First-principles data

HSE gives a neutral vacancy on the Zr sublattice (V(Zr)) (site 4 of 4) in monoclinic TiZr4Hf2N7 (No. 8) (supercell size: 42 atoms, reference: pure elements) (remark: doubtful: it includes the strain energy of another functional's geometry) a formation energy of 2.7 eV.
DFT-LDA gives a neutral P interstitial (P(i)) in orthorhombic ordered Ga0.5Al0.5P0.625As0.375 (No. 25) (supercell size: 32 atoms, reference: pure elements) (remark: doubtful: it includes the strain energy of another functional's geometry) a formation energy of 2.8 eV.
HSE gives a neutral Ti-on-Hf antisite (Ti(Hf)) in tetragonal ordered Hf0.5Ti0.5Zn (No. 123) (supercell size: 32 atoms, reference: pure elements) (remark: doubtful: it includes the strain energy of another functional's geometry) a formation energy of 0.1 eV.
PET-OMat-S (machine-learned potential) predicts that a neutral vacancy on the Sc sublattice (V(Sc)) (next to 3 As, 2 Ge and 10 Sc) in hexagonal Sc10Ge3As3 (No. 189) (supercell size: 32 atoms, reference: pure elements) has a formation energy of 2.2 eV.
r²SCAN gives a neutral vacancy on the Se sublattice (V(Se)) (site 2 of 3) in triclinic ordered Cd0.8Hg0.2S0.4Se0.6 (No. 1) (supercell size: 30 atoms, reference: pure elements) a formation energy of 2.2 eV.
MACE-MPA-0 (machine-learned potential) gives a neutral Bi-on-Sr antisite (Bi(Sr)) (site 3 of 3) in tetragonal Bi3Sr7O2 (No. 139) (supercell size: 24 atoms, reference: pure elements) a formation energy of 1.9 eV.
HSE gives a neutral vacancy on the Sb sublattice (V(Sb)) (5-fold site) in tetragonal Pd4CaSr2Sb3 (No. 115) (supercell size: 30 atoms, reference: pure elements) (remark: doubtful: it includes the strain energy of another functional's geometry) a formation energy of 2.7 eV.
r²SCAN gives a neutral vacancy on the Ga sublattice (V(Ga)) (site 7 of 7) in monoclinic Ga7P3Sb4 (No. 8) (supercell size: 42 atoms, reference: pure elements) a formation energy of 1.7 eV.
HSE06+D3(BJ) predicts that a neutral vacancy on the O sublattice (V(O)) (site 4 of 4) in monoclinic O2I (No. 14) (in the oxygen-rich limit, using a cell of 24 atoms) (remark: doubtful: it includes the strain energy of another functional's geometry) has a formation energy of 1.1 eV.
r²SCAN+D3(BJ)-ATM predicts that a neutral Ga-on-Sb antisite (site 6 of 7) in In3Ga3AlSb7 (Cm) (42-atom cell, from the pure elements) (remark: doubtful: it includes the strain energy of another functional's geometry) has a formation energy of 1.3 eV.
vdW-DF-cx predicts that a neutral vacancy on the O sublattice (V(O)) (site 2 of 4) in monoclinic Zn6CdO7 (No. 5) (supercell size: 28 atoms, reference: pure elements) (remark: doubtful: it includes the strain energy of another functional's geometry) has a formation energy of 4.4 eV.
vdW-DF2 gives a neutral vacancy on the vanadium sublattice (v(V)) (site 4 of 4) in cubic RuV15 (No. 221) (in the ruthenium-rich limit, using a cell of 32 atoms) (remark: doubtful: it includes the strain energy of another functional's geometry) a formation energy of 1.8 eV.
HSE predicts that neutral H in an interstitial position (H(i)) in tetragonal AlAu4 (No. 87) (in the gold-rich limit, using a cell of 25 atoms) (remark: doubtful: it includes the strain energy of another functional's geometry) has a formation energy of 1.0 eV.
r²SCAN predicts that a neutral vacancy on the Se sublattice (V(Se)) (site 2 of 2) in monoclinic Pb3S2Se (No. 8) (supercell size: 36 atoms, reference: pure elements) (remark: doubtful) has a formation energy of 2.3 eV.
HSE gives a neutral vacancy on the Ru sublattice (V(Ru)) in tetragonal ZnRuTi (No. 107) (supercell size: 27 atoms, reference: pure elements) (remark: doubtful: it includes the strain energy of another functional's geometry) a formation energy of 2.8 eV.
PET-OMat-S (machine-learned potential) gives a neutral As-on-Sb antisite (As(Sb)) (site 4 of 4) in rhombohedral ordered In0.2Ga0.8As0.2Sb0.8 (No. 160) (supercell size: 30 atoms, reference: pure elements) a formation energy of -0.2 eV.
HSE gives a neutral vacancy on the Ti sublattice (V(Ti)) in triclinic TiCuO3 (No. 2) (supercell size: 30 atoms, reference: pure elements) (remark: doubtful: it includes the strain energy of another functional's geometry) a formation energy of 14.9 eV.
GGA-PBEsol gives a neutral vacancy on the Au sublattice (V(Au)) (9-fold site) in tetragonal Au3BaSi (No. 107) (supercell size: 25 atoms, reference: pure elements) a formation energy of 0.9 eV.
HSE gives a neutral vacancy on the Ga sublattice (V(Ga)) (next to 1 Ga and 3 P) in monoclinic Ga3P2As (No. 12) (supercell size: 36 atoms, reference: pure elements) (remark: doubtful: it includes the strain energy of another functional's geometry) a formation energy of 3.4 eV.
GGA-PBEsol predicts that a neutral Ir-on-Ga antisite (Ir(Ga)) (site 1 of 3) in tetragonal Ga4Ir3RuY2 (No. 115) (supercell size: 30 atoms, reference: pure elements) has a formation energy of 1.6 eV.
r²SCAN gives a neutral vacancy on the B sublattice (V(B)) (3-fold site) in orthorhombic AlMn3B4 (No. 47) (supercell size: 32 atoms, reference: pure elements) (remark: doubtful: the cell may not be fully relaxed) a formation energy of 1.0 eV.
GGA-PBEsol predicts that a neutral Ti-on-Si antisite (Ti(Si)) (3-fold site) in monoclinic TiCoScSi2 (No. 12) (supercell size: 30 atoms, reference: pure elements) has a formation energy of 2.4 eV.
r²SCAN predicts that a neutral vacancy on the In sublattice (V(In)) (next to 2 As, 1 P and 1 Sb) in monoclinic ordered InP0.6As0.2Sb0.2 (No. 8) (supercell size: 30 atoms, reference: pure elements) has a formation energy of 2.6 eV.
r²SCAN+rVV10 gives a neutral vacancy on the Sc sublattice (V(Sc)) (site 1 of 2) in tetragonal InSc8S4 (No. 87) (supercell size: 26 atoms, reference: pure elements) (remark: doubtful: it includes the strain energy of another functional's geometry) a formation energy of 2.1 eV.
GGA-PBEsol predicts that a neutral vacancy on the Au sublattice (V(Au)) in trigonal Au2Pt3 (No. 164) (in the gold-rich limit, using a cell of 35 atoms) has a formation energy of 0.7 eV.
r²SCAN gives a neutral vacancy on the Sb sublattice (V(Sb)) (site 3 of 3) in monoclinic In6P2AsSb3 (No. 6) (supercell size: 24 atoms, reference: pure elements) a formation energy of 2.2 eV.
PET-OMat-S (machine-learned potential) predicts that a neutral vacancy on the Ag sublattice (V(Ag)) in monoclinic AgAu3Sr2 (No. 8) (supercell size: 24 atoms, reference: pure elements) has a formation energy of 0.4 eV.
r²SCAN+D3(BJ) predicts that a neutral Se-on-S antisite (Se(S)) (site 2 of 7) in monoclinic W3TaS7Se (No. 6) (supercell size: 24 atoms, reference: pure elements) has a formation energy of 0.5 eV.
optB88-vdW gives a neutral Ag-on-La antisite (Ag(La)) (site 2 of 2) in tetragonal AgLa5S8 (No. 82) (supercell size: 28 atoms, reference: pure elements) (remark: doubtful: it includes the strain energy of another functional's geometry) a formation energy of 7.1 eV.
r²SCAN gives a neutral O interstitial (O(i)) in orthorhombic FrHO (No. 36) (supercell size: 36 atoms, reference: pure elements) (remark: doubtful: it includes the strain energy of another functional's geometry) a formation energy of 2.4 eV.
r²SCAN gives a neutral vacancy on the As sublattice (V(As)) in tetragonal MnRbAs (No. 129) (supercell size: 24 atoms, reference: pure elements) (remark: doubtful: it includes the strain energy of another functional's geometry) a formation energy of 2.7 eV.
GGA-PBEsol gives a neutral Zn-on-Ag antisite (Zn(Ag)) in monoclinic Zn5Ag2Ir (No. 12) (supercell size: 32 atoms, reference: pure elements) a formation energy of 0.1 eV.